First-principles data

ScMn2 [Fd-3m], on the lattice of ScOs2 / MACE-MPA-0 (machine-learned potential) / bulk modulus: 36 GPa
hexagonal AgCaAs [P-6m2, hexagonal] / DFT (r2SCAN) / bulk modulus: 60 GPa
tetragonal Cr4WTa5 [P4/mmm, tetragonal] / MACE-MPA-0 (machine-learned potential) / bulk modulus: 256 GPa
SrAl2S4 [I422] / hybrid DFT (HSE06) / bulk modulus: 37 GPa